Compound & Symmetry & System & Functional & Remark & Result \\
\hline
hafnium orthosilicate & I4$_{1}$/amd & platinum incorporated on the silicon sublattice & HSE06 & spin-orbit coupling matters here, and is left out; less sure for a partly filled d or f shell; the host's gap may be too narrow & transition level above valence band (-1/-2) 4.14 eV; transition level below conduction band (-1/-2) 3.11 eV; transition level above valence band (-2/-4) 5.16 eV; transition level below conduction band (-2/-4) 2.08 eV \\
tungsten disilicide & I4/mmm & hydrogen interstitial defect, most favorable position, H surrounded by 2 Si and 2 W atoms & r²SCAN & rough, from a coarse k-mesh & relaxation volume 3.0 Å³ \\
HCl-induced splitting of AlF$_{2}$(H$_{2}$O)-NHAl(OH)$_{2}$(H$_{2}$O) (AlN model cluster) at its Al–N bond under aqueous conditions & - & 3 extra explicit H2O, [preassociated etchant] = 1 M, via initial coordination of the entering group to the metal & LC-ωPBE-D3(BJ)/SMD//B3LYP-D4 & this method missed its lab check; the metal has fewer neighbors than in many solids, so may react far more easily than its film; the metal may hold too few waters; ωB97M-V's barriers on metals are below measured ones; forms with a further bridge, which can be much lower, were left out & Gibbs energy barrier at 25 °C (largest rise from the reactants or any minimum reached first) 72.7 kJ/mol; log10 of the Eyring rate per bond in s⁻¹ (25 °C, 1 mol/L of preassociated etchant) 0.1 \\
ZnO (P63mc) with Mo on 6.25% of the Zn sites (2.6×10²¹ cm⁻³) & - & periodic array of neutral dopants, at the undoped r2SCAN lattice, site symmetry m, no spin-orbit coupling & TASK on r²SCAN geometries & the same calculation in HSE06 missed its lab check; another form is close in energy, and other methods may prefer it; dopant states pin the Fermi level, so the carrier count is an estimate & rise of the absorption edge (undoped host with as many electrons in rigid bands) 1.694 eV; optical effective mass (undoped host with as many electrons in rigid bands) 0.522 m_e; unscreened plasma energy (undoped host with as many electrons in rigid bands) 2.30 eV \\
inward migration of chlorine at the Si/Ti-terminated (0001) surface of Ti$_{5}$Si$_{3}$ & - & chlorine coverage 2.1 nm⁻², from the most favorable site on the surface to the most favorable one at most 2.15 Å beneath it & rev-vdW-DF2 + harmonic transition-state theory & not checked against measurements & log10 of the rate constant in s⁻¹ (200 °C) -29.3; log10 of the rate constant in s⁻¹ (300 °C) -22.1; log10 of the rate constant in s⁻¹ (400 °C) -17.0 \\
Ti-doped 4H-SiC (P6₃mc, 1.3×10²¹ cm⁻³, 2.78% of C sites substituted) & - & ordered neutral k-site dopants, 4 Si neighbors, undoped-host lattice (r2SCAN), site sym. m, w/o SOC & r²SCAN & not checked against measurements; the conduction band edge is ill-defined & shift on doping of the lowest level into which the conduction band edge splits -0.905 eV; spectral weight of the lowest level into which the conduction band edge splits 12 %; shift on doping of the second-lowest level into which the conduction band edge splits -0.046 eV; spectral weight of the second-lowest level into which the conduction band edge splits 42 %; shift on doping of the third-lowest level into which the conduction band edge splits 0.571 eV; spectral weight of the third-lowest level into which the conduction band edge splits 27 % \\
the gas-phase abstraction Ir(EtCp)(CO)2 + CH3 → Ir(cyclo[C(CHCH3)CHCHCHCH])(CO)2 + CH4 & - & - & r²SCAN-D4//ωB97X-D3(BJ) & the same calculation in ωB97M-V missed its lab check on activation energies & activation enthalpy at 298 K (from separated reactants, doublet path) 18.0 kJ/mol \\
Mo_Ir at the Σ3 (112)[1$\bar{1}$0] STGB in CsCl-type IrAl & - & solute swapped for an Ir atom 1.4 Å from the plane of the boundary, one per 0.88 nm² of boundary area & r²SCAN & not checked against measurements & segregation energy from a substitutional site in bulk IrAl (negative if bound) 0.50 eV \\
bixbyite indium sesquioxide & Ia$\bar{3}$ & titanium incorporated on the indium sublattice complexed with nitrogen incorporated on the oxygen sublattice, charge 0, on the In site with 6 O at 2.13 to 2.23 Å, atom: N with 1 Ti at 1.86 Å and 3 In at 2.22 to 2.25 Å, part of the defect & HSE06 ΔSCF on r²SCAN geometries & such values missed their lab check & core-level N 1s binding-energy shift (relative to N on O's site at charge -1) 0.66 eV \\
gaseous SiMe(OMe)2 & - & name: dimethoxo(methyl)silicon & G0W0@ωB97X-D3(BJ)//ωB97X-D3(BJ) & not checked against measurements & binding energy of occupied level 13 (counted from the highest, with levels of like energy grouped) 15.9 eV; binding energy of occupied level 14 (counted from the highest, with levels of like energy grouped) 16.4 eV; binding energy of occupied level 15 (counted from the highest, with levels of like energy grouped) 17.7 eV; binding energy of occupied level 16 (counted from the highest, with levels of like energy grouped) 22.3 eV; binding energy of occupied level 17 (counted from the highest, with levels of like energy grouped) 22.4 eV; binding energy of occupied level 18 (counted from the highest, with levels of like energy grouped) 23.1 eV \\
tantalum mononitride & P$\bar{6}$2m & osmium interstitial defect & r²SCAN & not checked against measurements; may not be converged with the cell's size & solution energy (against bulk Os) 8.75 eV \\
a-Si:H with 10 at.% H (H$_{12}$Si$_{108}$ model) & - & reaction Si-H + HCl → Si-Cl + H2 of one molecule with one Si-H bond, representative 1.49 Å Si–H bond, attacked Si with 2 H + 2 Si neighbours, leaving H with 1 Si & r²SCAN on r²SCAN+rVV10 geometries & not checked against measurements; a learned potential made the glass; some cells of the glass have a lower form & energy of the molecule beside the bond before it reacts (relative to the free gas and the empty glass) 1.80 eV \\
amorphous 4:1:1 indium-gallium-zinc oxide & - & Zn atom (bonded to 4 O; 3.39 Å from the defect) at an O vacancy (charge +2; the missing O was bonded to 3 In; nearest metals In at 2.3 Å, In at 2.5 Å, In at 2.8 Å, In at 3.0 Å and In at 3.1 Å) & r²SCAN & not checked against measurements; a learned potential made the glass; without the cell's charged background, about 0.2 eV higher per unit of positive charge; with the core hole its sign may differ & initial-state Zn 1s binding-energy shift (relative to its element's mean in the defect-free film) 0.13 eV; initial-state Zn 1s binding-energy shift (relative to the same atom without the defect) -0.15 eV \\
HfS$_{2}$, P-3m1 phase, with 11.1% of Hf replaced by V (1.7 × 10^21 cm^-3) & - & bulk layered structure, periodically repeated neutral impurities, r2SCAN+rVV10 lattice of the pure host, spin-orbit coupling not included & HSE06 on r²SCAN+rVV10 geometries & not checked against measurements & shift of the valence band edge on doping (aligned at the host's cores) 0.037 eV; spectral weight kept by the valence band edge 99 %; share of the valence band edge on V 0.4 %; spin splitting of the valence band edge (minority minus majority) -0.024 eV \\
an O vacancy with added N near the interface of orthorhombic Hf0.5Zr0.5O2(100) on amorphous Al2O3 & - & 0.7 Å into the amorphous Al2O3 from interface 1 & r²SCAN & one site in one model; a lower structure may be missing; the defect moves or rebonds away from this site; includes a wider rearrangement of the stack; not checked against measurements & binding energy (positive if bound) relative to a free N atom (charge +2 before and after) 1.43 eV \\
gaseous ReI2 & - & name: rhenium diiodide & binary-encounter-Bethe (BEB) theory on G0W0 levels//ωB97X-D3(BJ) & not checked against measurements & total electron-impact ionization cross section at 70 eV 16.9 Å²; total electron-impact ionization cross section at 100 eV 15.5 Å²; total electron-impact ionization cross section at 200 eV 11.5 Å²; total electron-impact ionization cross section at 500 eV 6.39 Å²; total electron-impact ionization cross section at 1000 eV 3.79 Å² \\
Si(111), with one Br on each top Si atom & - & etch step (*Si)3SiBr + F(g) → Si-F-Si, with the radical bridging the two atoms whose bond has parted (F• breaking the Si-Si back bond), 1.15 nm² cell & r²SCAN+rVV10 & not checked against measurements; its electronic state is in doubt & reaction energy (from the separated reactants to the product) -2.32 eV \\
antipolar orthorhombic (Pbca) HfO2 with Sc on 6.25% of the cation sites and compensating vacancies on 1.56% of the O sites & - & clamped to the polar phase's (111) plane at +1% biaxial strain, in its own lowest orientation, one quasi-random Hf30Sc2O63 cell & r²SCAN+rVV10 & not checked against measurements & energy relative to the polar Pca21 film -8.6 meV per formula unit \\
electron-induced loss of a singly charged chlorine cation from gas-phase MgCl(NiPr$_{2}$) leaving neutral Mg(NiPr$_{2}$) and 2 free electrons & - & - & ωB97M-V//ωB97X-D3(BJ) & not checked against measurements & thermochemical threshold energy at 0 K 18.03 eV \\
gaseous Ru(C6H6)(chd) & - & name: (benzene)(1,3-cyclohexadiene)ruthenium & G0W0@ωB97X-D3(BJ)//ωB97X-D3(BJ) & not checked against measurements & binding energy of occupied level 7 (counted from the highest, with levels of like energy grouped) 10.6 eV; binding energy of occupied level 8 (counted from the highest, with levels of like energy grouped) 11.3 eV; binding energy of occupied level 9 (counted from the highest, with levels of like energy grouped) 12.0 eV; binding energy of occupied level 10 (counted from the highest, with levels of like energy grouped) 12.7 eV; binding energy of occupied level 11 (counted from the highest, with levels of like energy grouped) 13.1 eV; binding energy of occupied level 12 (counted from the highest, with levels of like energy grouped) 13.2 eV \\
amorphous SiO2 with 4.1 OH per nm² & - & band of the symmetric C-H stretch of CH3 bonded to N (one mode per cell) at the reacting site after the step (O)2Hf(NEtMe)2* + H2O → (O)2Hf(NEtMe)(OH)* + HNEtMe (earlier: Hf(NEtMe)4 binds at O-H and loses NEtMe as HNEtMe, then the grafted group loses NEtMe as HNEtMe to another O-H), 1.5 nm² cell & r²SCAN+rVV10 & such values missed their lab check in r2SCAN+rVV10; one small patch, and a learned potential made the glass; the product may have lower forms & harmonic wavenumber 2965 cm-1; anharmonic wavenumber (Morse estimate) 2830 cm-1; harmonic wavenumber with D in place of H 2128 cm-1 \\
cadmium telluride & F$\bar{4}$3m & one-dimensional strain normal to (110), laterally clamped & r²SCAN & - & volume change (at 1.2% tensile strain) 1.2 %; volume change (at 3% tensile strain) 3.0 %; volume change (at 6% tensile strain) 6.0 %; volume change (at 9% tensile strain) 9.0 %; volume change (at 12% tensile strain) 12.0 %; volume change (at 15% tensile strain) 15.0 % \\
baddeleyite (zirconium oxide) & - & cobalt incorporated on the zirconium sublattice, charge -1, spin 2, about C1 symmetry, nucleus: Co with 5 O at 1.89 to 2.30 Å, part of the defect and with the most spin & DD-PBE0 on HSE06 geometries & transition-metal guests' couplings missed their lab check; the orbital term is left out, and may be large & isotropic ⁵⁹Co hyperfine coupling a -158 MHz; axial ⁵⁹Co hyperfine coupling b (A∥ = a + 2b) 45.0 MHz \\
initial complex of CoCl$_{2}$ with Si$_{2}$H$_{6}$ on the gas-phase ligand-exchange pathway to CoHCl + SiH$_{3}$SiH$_{2}$Cl & - & spin-3/2 state & r²SCAN-D4//ωB97X-D3(BJ) & not checked against measurements & enthalpy at 298 K relative to the separated reactants -47.8 kJ/mol \\